First-principles data

PBEsol predicts that the Σ67 (337)[1-10] symmetric tilt grain boundary in diamond-cubic Si (remark: from thin grains and few k-points, so it can be tenths of an eV off; a lower structure may exist; may depend on the cell's size) has a highest occupied level relative to the bulk valence band maximum of -0.16 eV and a lowest empty level relative to the bulk conduction band minimum of 0.04 eV.
PBEsol gives the Σ5 (310)[001] symmetric tilt grain boundary in rock-salt MgO (remark: from thin grains and few k-points, so it can be tenths of an eV off) a highest occupied level relative to the bulk valence band maximum of 0.01 eV and a lowest empty level relative to the bulk conduction band minimum of -1.10 eV.
PBEsol predicts that a (1̄13) twinning interface in monoclinic HfO₂ (remark: from thin grains and few k-points, so it can be tenths of an eV off; may depend on the cell's size) has a highest occupied level relative to the bulk valence band maximum of 0.21 eV and a lowest empty level relative to the bulk conduction band minimum of 0.18 eV.
r²SCAN gives the Σ59 (7-13)[11-2] symmetric tilt grain boundary in diamond-cubic Ge (remark: from thin grains and few k-points, so it can be tenths of an eV off) a highest occupied level relative to the bulk valence band maximum of -0.05 eV and a lowest empty level relative to the bulk conduction band minimum of -0.06 eV.
PBEsol gives the Σ11 (113)[1-10] symmetric tilt grain boundary in diamond-cubic C (remark: from thin grains and few k-points, so it can be tenths of an eV off) a highest occupied level relative to the bulk valence band maximum of -0.20 eV and a lowest empty level relative to the bulk conduction band minimum of -0.51 eV.
PBEsol predicts that a (100) twinning interface in monoclinic ZrO₂ (remark: from thin grains and few k-points, so it can be tenths of an eV off) has a highest occupied level relative to the bulk valence band maximum of 0.00 eV and a lowest empty level relative to the bulk conduction band minimum of 0.04 eV.
PBEsol gives the β-Ga₂O₃ (1̄01) twin boundary (remark: from thin grains and few k-points, so it can be tenths of an eV off; the two grains' band edges are offset, which narrows the gap) a highest occupied level relative to the bulk valence band maximum of 0.31 eV and a lowest empty level relative to the bulk conduction band minimum of -0.12 eV.